Compound	Symmetry	Functional	Result
C11H15N3O2	C2/c, No. 15	r²SCAN+rVV10	ΔE_f -0.17 eV/atom
TiIr4Zn2Ga	P4/mmm, No. 123	r2SCAN	reflectivity (450 nm) 53 %; reflectivity (550 nm) 49 %; reflectivity (633 nm) 46 %; reflectivity (650 nm) 46 %
Ag2Au5Zn2In	P4/mbm, No. 127	r2SCAN	In 5s PDOS per atom integrated over occupied states 1.4; centre of gravity of the occupied In 5s states with respect to the Fermi energy -6.02 eV; In 5p PDOS per atom integrated over occupied states 2.6; centre of gravity of the occupied In 5p states with respect to the Fermi energy -3.77 eV
TiMo	Amm2	r2SCAN	real relative permittivity (n² − k²) at 633 nm -3.9; imaginary relative permittivity (2nk) at 633 nm 24
TaNbGaB	P-3m1, No. 164	r2SCAN	free-carrier plasma frequency 3.52 eV; Fermi velocity v_F (rms) 5.63 ×10⁵ m/s; λ × ρ_0 23.9 ×10⁻¹⁶ Ω m²; minimum plasma frequency 3.49 eV; ħω_p (max) 3.53 eV; resistivity scaling figure of merit ρλ for the best axis 21.9 ×10⁻¹⁶ Ω m²
CeBeH5	Imm2, No. 44	r2SCAN	reflectivity (450 nm) 24 %; reflectivity (550 nm) 22 %; reflectivity (633 nm) 22 %; reflectivity (650 nm) 22 %
C14H18Ag2I4N2	P-1, No. 2	r²SCAN+rVV10	calculated band gap 1.76 eV
RbVSe2	Fddd, No. 70	r²SCAN+rVV10	V_zz at the Rb nucleus 1.80 ×10²¹ V/m²; Rb quadrupolar asymmetry parameter η_Q 0.30; size of the Rb NMR quadrupolar coupling C_Q 5.81 MHz; max. NQR freq. (Rb) 2.95 MHz; V_zz at the Se nucleus -4.97 ×10²¹ V/m²; Se quadrupolar asymmetry parameter η_Q 0.12